Task: estimate the r²SCAN+rVV10 result for the band of the antisymmetric Si-O stretch of O bonded to C and Si (one mode per cell) at the reacting site after the step N-H* + SiPh(OMe)3 → N-SiPh(OMe)2* + MeOH on β-phase Si3N4 (0001) surface with areal densities of 6.0 NH2/nm² and 6.0 NH/nm² (1.5 nm² cell) (remark: the product may have lower forms).
Answer: d_avg of the bonds involved in the stretching mode 1.647 angstrom, Cartesian spring constant between the bonded atoms along the internuclear axis 22.7 eV/Å² and relative contribution of the named vibration to the band 65 %

Q: What does rev-vdW-DF2 give for the band of the C-C stretch of CH3 bonded to C (mixed with the N-C stretch of CH2 bonded to C and N; the lower in wavenumber of 2 such; one mode per cell) at the reacting site after the step O-H* + Hf(NEtMe)4 → O-Hf(NEtMe)3* + HNEtMe on Si(100)-(2×1) with 0.5 ML OH and 0.5 ML H (one of each on every dimer, OH all on one side of the row) (1.2 nm² cell) (remark: the product may have lower forms)?
A: The d_avg of the bonds involved in the stretching mode is 1.530 angstrom.

Task: estimate the DFT (PBEsol) result for the band of the Si-O stretch of O bonded to Hf and Si (mixed with the Hf-O stretch of O bonded to Hf and Si; one mode per cell) at the reacting site before the step O-HfCl3* + H2Se → O-HfCl2(SeH)* + HCl (earlier: HfCl4 binds at O-H and loses Cl as HCl) on hydroxylated (101) face of α-cristobalite SiO2 with 4.9 OH nm⁻² present as single silanols (1.6 nm² cell).
Answer: d_avg of the bonds involved in the stretching mode 1.629 angstrom